Simulation summary

formula; symmetry; case; method; remark; result
amorphous SiO2 with 4.1 Si-CH3 per nm²; -; band of the C-H stretch of CH3 bonded to Si (one mode per cell), 1.5 nm² cell; PBEsol; "not checked against measurements; one small patch, and a learned potential made the glass"; IR intensity per cell with the field normal to the surface 1.1 km/mol
InGaZnO4; P2/m; vacancy of Zn next to interstitial H, with its cations ordered, net spin 1 μB at charge 0 and 0 μB at charge -1; r2SCAN; "one charge is never the lowest (negative U); from an extrapolated curve; such barriers missed their lab check, and real ones can be far lower"; "activation barrier for capture of an electron at charge 0, Marcus model 1.13 eV; classical barrier for hole capture at charge state -1 (configuration-coordinate diagram) 0.03 eV; activation barrier for capture of a hole at charge -1, Marcus model 0.03 eV"